When Cr(NH3)2HP2O7·3H2O [P-1] is calculated with r²SCAN+U+rVV10, the P 3p electron count per atom (filled states) is 1.1, the occupied P 3p band centre relative to the VBM is -5.63 eV, the O 2p electron count per atom (filled states) is 5.0 and the occupied O 2p band centre relative to the VBM is -3.53 eV.
We ran DFT-r2SCAN on CaAg2SnF8 [#10] and found that its effective mass of electrons is 0.58 m0.